Calculated properties

## diffusion of silicon along a Σ7 (321)[-111] symmetrical tilt grain boundary in face-centered cubic rhodium
PBEsol results
remark: the same calculation in r2SCAN missed its lab check
vacancy-mediated migration barrier of substitutional Si on Rh sites along [-111], as an Si–vacancy pair: 1.37 eV
vacancy-mediated migration barrier of substitutional Si on Rh sites along [1-45], as an Si–vacancy pair: 1.58 eV
Si interstitial(cy) migration barrier along [1-45]: 2.55 eV